Calculated properties

wurtzite ZnO (P63mc) by DFT (PBEsol) → polycrystalline shear modulus in the Voigt-Reuss-Hill approximation 39.45 GPa, Young's modulus (Voigt–Reuss–Hill average) 108.6 GPa, second-order elastic constant C$_{11}$ 203.1 GPa, second-order elastic constant C$_{12}$ 126.7 GPa, second-order elastic constant C$_{13}$ 112.0 GPa [experiment: shear modulus 45.6 GPa (polycrystal, 298 K, density 5700 kg/m3, read from graph), Young's modulus 123.6 GPa (single crystal, 298 K), C11 209.7 GPa (zincite, single crystal, 298 K), C12 121.1 GPa (zincite, single crystal, 298 K), C13 106.1 GPa (wurtzite, 298 K)]